MgTiO3 perovskite (space group Pnma); r²SCAN; distance to the next valence band: 0.13 eV